optB88-vdW//rev-vdW-DF2 run on CH2CH2OH on Ru(0001) with 0.6 p-cymene nm⁻² preadsorbed, 1.59 nm² cell, cymene: p-cymene (remark: the same calculation in rev-vdW-DF2 missed its lab check on clean surfaces; the clean surface's cell may differ in width) finished: ΔE_ads relative to the clean surface (positive = weaker adsorption) = 0.11 eV
RPBE//rev-vdW-DF2 run on atomic B adsorbed on Rh(211) precovered with 11.2 B per nm², 1.78 nm² cell (remark: the same calculation in rev-vdW-DF2 missed its lab check on clean surfaces; the clean surface's cell may differ in width) finished: ΔE_ads relative to the clean surface (positive = weaker adsorption) = 0.77 eV
RPBE//rev-vdW-DF2 run on HCHO adsorbed on Mo(110) precovered with 1.1 PhMe per nm², 1.75 nm² cell (remark: the same calculation in rev-vdW-DF2 missed its lab check on clean surfaces; the clean surface's cell may differ in width) finished: ΔE_ads relative to the clean surface (positive = weaker adsorption) = 0.01 eV
rev-vdW-DF2 run on HCO/Ir(211) with 1.6 EtCp nm⁻² preadsorbed, 1.82 nm² cell (remark: this method missed its lab check on clean surfaces; the clean surface's cell may differ in width) finished: ΔE_ads relative to the clean surface (positive = weaker adsorption) = 0.00 eV
rev-vdW-DF2 run on CCHCHCHCC adsorbed on Si-terminated tetragonal WSi2(112) precovered with 14.5 Si per nm², 1.24 nm² cell (remark: this method missed its lab check on clean surfaces; the surface itself rearranges; the layer rearranges into a higher form than its reference, and a lower one may exist; the search may have missed a lower arrangement of the layer; the clean surface was searched harder than the layer) finished: ΔE_ads relative to the clean surface (positive = weaker adsorption) = 0.18 eV
RPBE//rev-vdW-DF2 run on H2 adsorbed on (100)-oriented, Co/Si-terminated CoSi after prior adsorption of 17.9 H atoms per nm², 1.17 nm² cell (remark: the same calculation in rev-vdW-DF2 missed its lab check on clean surfaces; it binds differently on the clean surface) finished: ΔE_ads relative to the clean surface (positive = weaker adsorption) = 0.46 eV
r²SCAN+rVV10//rev-vdW-DF2 run on SiH2I on IrSi(011) (axes b < a < c), Si termination, precovered with 7.6 Si per nm², 1.57 nm² cell (remark: the same calculation in rev-vdW-DF2 missed its lab check on clean surfaces; an adsorbed state may be short-lived) finished: ΔE_ads relative to the clean surface (positive = weaker adsorption) = 1.18 eV
rev-vdW-DF2 run on SiH4/Si-terminated TaSi2(10-12) with an Br precoverage of 7.9 nm⁻², 1.53 nm² cell (remark: this method missed its lab check on clean surfaces; the surface itself rearranges; it may split as it lands; an adsorbed state may be short-lived; the layer has a lower arrangement that the search missed; may include a further rebuilding of the surface; the clean surface was searched harder than the layer; it binds differently on the clean surface) finished: ΔE_ads relative to the clean surface (positive = weaker adsorption) = 0.61 eV
r²SCAN+rVV10//rev-vdW-DF2 run on AlCl3(ads) on (Al,Co)-terminated CoAl(110) with PF3(ads) already present at 3.3 nm⁻², 0.91 nm² cell (remark: the same calculation in rev-vdW-DF2 missed its lab check on clean surfaces; an adsorbed state may be short-lived; it may split as it lands; the slab's lower magnetic state isn't used) finished: ΔE_ads relative to the clean surface (positive = weaker adsorption) = -0.23 eV
rev-vdW-DF2 run on MoBr4 adsorbed on the CH3-precovered Si-terminated Mo3Si(110) surface (7.4 CH3/nm²), 1.35 nm² cell (remark: this method missed its lab check on clean surfaces; it may split as it lands; the layer has a lower arrangement that the search missed; it binds differently on the clean surface) finished: ΔE_ads relative to the clean surface (positive = weaker adsorption) = 3.16 eV
r²SCAN+rVV10//rev-vdW-DF2 run on AlCl3 adsorbed on (110)-oriented, Al/Ir-terminated IrAl after prior adsorption of 9.8 F atoms per nm², 1.02 nm² cell (remark: the same calculation in rev-vdW-DF2 missed its lab check on clean surfaces; the surface itself rearranges; the layer rearranges into a lower form than its reference; an adsorbed state may be short-lived; it may split as it lands; the layer has a lower arrangement that the search missed; the search may have missed a lower arrangement of the layer; may include a further rebuilding of the surface; it binds differently on the clean surface) finished: ΔE_ads relative to the clean surface (positive = weaker adsorption) = -0.31 eV
rev-vdW-DF2 run on SiCl4 adsorbed on Ni/Si-terminated NiSi(111) precovered with 1.3 iPr-amd per nm², 1.54 nm² cell, iPr-amd: N,N'-diisopropylacetamidinate (remark: this method missed its lab check on clean surfaces; the clean surface's cell may differ in width) finished: ΔE_ads relative to the clean surface (positive = weaker adsorption) = -0.06 eV
r²SCAN+rVV10//rev-vdW-DF2 run on SiHCl2 on Si-terminated C54 TiSi2(111) with preadsorbed CH3 (10.3 nm⁻²), 1.36 nm² cell (remark: the same calculation in rev-vdW-DF2 missed its lab check on clean surfaces; the surface itself rearranges; includes a transfer of charge that depends on the cell, and is probably overstated; the layer has a lower arrangement that the search missed; may include a further rebuilding of the surface; it binds differently on the clean surface) finished: ΔE_ads relative to the clean surface (positive = weaker adsorption) = 1.69 eV
r²SCAN+rVV10//rev-vdW-DF2 run on SiH3Cl on the Si-terminated CoSi2(111) surface bearing 3.4 acetylacetonate ligands per nm², 1.49 nm² cell, acac: acetylacetonate (remark: the same calculation in rev-vdW-DF2 missed its lab check on clean surfaces; the layer has a lower arrangement that the search missed; the clean surface's cell may differ in width) finished: ΔE_ads relative to the clean surface (positive = weaker adsorption) = 0.04 eV
r²SCAN+rVV10//rev-vdW-DF2 run on SiI3OCH3/Si-terminated NbSi2(10-12) with an O precoverage of 11.7 nm⁻², 1.53 nm² cell (remark: the same calculation in rev-vdW-DF2 missed its lab check on clean surfaces; the surface itself rearranges; the layer has a lower arrangement that the search missed; may include a further rebuilding of the surface; it binds differently on the clean surface) finished: ΔE_ads relative to the clean surface (positive = weaker adsorption) = -0.04 eV
r²SCAN+rVV10//rev-vdW-DF2 run on Ru(dmbd)(CO)3 adsorbed on Al-terminated RuAl(100) precovered with 1.2 dmbd per nm², 1.61 nm² cell, dmbd: 2,3-dimethylbutadiene (remark: the same calculation in rev-vdW-DF2 missed its lab check on clean surfaces; it binds differently on the clean surface) finished: ΔE_ads relative to the clean surface (positive = weaker adsorption) = -0.08 eV
rev-vdW-DF2 run on Ni(CH2CHCH2)2(ads) on (Al,Ni)-terminated NiAl(110) with CH3(ads) already present at 6.4 nm⁻², 0.94 nm² cell (remark: this method missed its lab check on clean surfaces; it binds differently on the clean surface) finished: ΔE_ads relative to the clean surface (positive = weaker adsorption) = 0.38 eV
optB88-vdW//rev-vdW-DF2 run on SiHCl3* on Si-terminated RhSi(011) (MnP prototype, b < a < c) at a preadsorbed F coverage of 10.1 nm⁻², 1.58 nm² cell (remark: the same calculation in rev-vdW-DF2 missed its lab check on clean surfaces; the surface itself rearranges; the layer rearranges into a lower form than its reference; may include a further rebuilding of the surface; it binds differently on the clean surface) finished: ΔE_ads relative to the clean surface (positive = weaker adsorption) = -0.05 eV
RPBE//rev-vdW-DF2 run on TaI5 adsorbed on the C2H5-precovered Al-terminated Al3Ta(110) surface (5.0 C2H5/nm²), 1.4 nm² cell (remark: the same calculation in rev-vdW-DF2 missed its lab check on clean surfaces; an adsorbed state may be short-lived; it binds differently on the clean surface) finished: ΔE_ads relative to the clean surface (positive = weaker adsorption) = 1.56 eV